Calculated properties

With r²SCAN, we obtain for NiAs-type PtSn in P6<sub>3</sub>/mmc a density of states within about 0.4 eV of the Fermi energy of 0.334 states/eV per atom.
Calculations on a neutral In-on-Ga antisite (site 1 of 2) in InGaN2 in Amm2 (32-atom cell, from the pure elements) with PET-OMat-S+D3(BJ) (machine-learned potential) yield a formation energy E<sub>f</sub> of 1.14 eV.